DFT-LDA gives Co2Pd7 in P-31m an electronic density of states near the Fermi level (within about 0.2 eV) of 1.184 states/eV per atom, a DOS spin polarization near E_F of -56.80 % and a highest spin magnetic moment among all atomic sites of 2.079 Bohr magnetons.